Calculated properties

VSCl in C2/m, two-dimensional structure, 1L; PBEsol+SOC; max. atomic spin moment ms: 1.856 μ_B; maximum magnitude of the site-projected orbital moment: 0.021 μ_B
AgAuZr2(100) in I4/mmm, 4.2 Å thick film; r²SCAN; γ_surf: 1.5 J m⁻²
lutetium pyrogermanate in C2/m, neutral O vacancy defect (Vac_O) (site 2 of 3), 33-atom supercell, referenced to the pure elements; GGA-PBEsol; defect formation enthalpy ΔHf: 4.2 eV
GaRu2Hf3 in P4/mmm; r²SCAN; lattice parameter a: 3.262 Å; c lattice constant: 9.750 Å; density: 12.92 g/cc; average nearest-neighbor distance ⟨dNN⟩: 2.797 Å; average bond length from Hf to its 14 closest atoms: 3.009 Å
Ir2FeW(100) in I4/mmm, 7.7 Å thick film; r²SCAN; density of states within about 0.2 eV of the Fermi energy: 0.972 states/eV per atom; spin polarization near EF: -11.97 %; max. atomic spin moment ms: 3.050 μ_B
HfNb3C2N2 in Cm, neutral C-on-N antisite (next to 2 Hf and 4 Nb), 32-atom cell, from the pure elements; PET-OMat-S (machine-learned potential); defect formation enthalpy ΔHf: 1.5 eV
In6Y2La(10-10) in P6/mmm, 14.7 Å thick film; r²SCAN; workfunction: 4.1 eV
V2PtTe6 in C2/m, two-dimensional structure, 1L; HSE06+D3(BJ); workfunction: 5.4 eV
MgHgZn2S4 in R3m; rMS-RPBEl; computed direct gap Eg,dir: 1.299 eV
RhMn4Ta in F-43m, Ni atom occupying a Rh lattice site (Ni_Rh), site fraction 1/4; HSE (remark: doubtful: the cell isn't fully relaxed); density of states within about 0.4 eV of the Fermi energy: 0.676 states/eV per atom
Ta2VO6 in P42/mnm, Hf substituting for V, 1 in 4; PBEsol0 (remark: not the ground state); computed widest DOS gap near the Fermi level EF: 1.076 eV; computed gap between the highest occupied and lowest unoccupied levels: 1.076 eV; total magnetic moment per cell: 11 μ_B; max. atomic spin moment ms: 2.313 μ_B
Al3Sc2La, (110)-oriented film, thickness: approx. 12 Å, indexing: ordered cell, substitution: Ga for outermost Al; r²SCAN; density of states within about 0.2 eV of the Fermi energy: 0.525 states/eV per atom
CaCuSb in P63/mmc, (11-20) surface, 4.4 Å film; HSE03+SOC; ionization potential (IP): 4.3 eV
PtCo in P21/m; BEEF-vdW; total magnetic moment per atom: 1.1 μB per atom; vs experiment: PtCo (L1_0, P4/mmm): saturation moment per atom 0.95 μB (sample only partially ordered, neutron diffraction)
In3GaSb3As in Pm; PET-MAD-S 1.6 (machine-learned potential); vL (polycrystal): 3.426 km/s; aggregate shear-wave velocity VS: 1.765 km/s; ΘD (elastic): 182.7 K
Bi4Se3SCl4 in Pm; vdW-DF-C09 (remark: doubtful: the cell and its end members may not have kept one structure); BiSCl–BiSeCl mixing energy (Pnma endmembers as reference): 5.206 meV per atom
Hf2TaS4TeSe in Cm; rVV10; V/N: 24 Å³ per atom
Cd5Zn3Se6Te2 in R3m, neutral Se vacancy (site 6 of 6), 48-atom cell; GGA-PBEsol; computed gap between the highest occupied and lowest unoccupied levels: 0.000 eV
AlAgMg6 in I4/mmm; EAM (force field) (remark: doubtful: it relaxed to a cell whose proportions differ from the given one's by over 8%); elastic tensor component C44: 24.70 GPa; Poisson's ratio (Hill): 0.341; vL (polycrystal): 4.817 km/s; aggregate shear-wave velocity VS: 2.367 km/s; ΘD (elastic): 285.8 K
VCa3N3 in Cmcm, Co atom occupying a vanadium lattice site (Co_V), site fraction 1/4; HISS; computed widest DOS gap near the Fermi level EF: 1.541 eV; computed gap between the highest occupied and lowest unoccupied levels: 1.541 eV; total magnetic moment per cell: 2 μ_B; max. atomic spin moment ms: 1.841 μ_B
ordered Rb0.5K0.5CO in Cmcm; r²SCAN (remark: doubtful); hole effective mass (harmonic mean over directions): 2.605 m_0
VTi2Ta3C6 in P-1, Mo atom occupying a Ta lattice site (Mo_Ta) (site 2 of 2), site fraction 1/6; r²SCAN; density of states within about 0.4 eV of the Fermi energy: 0.350 states/eV per atom
ZrTiSi in P4/nmm; GGA-PBEsol; density of states within about 0.2 eV of the Fermi energy: 0.850 states/eV per atom
La2ZnVO6 in R-3; r²SCAN; max. atomic spin moment ms: 0.834 μ_B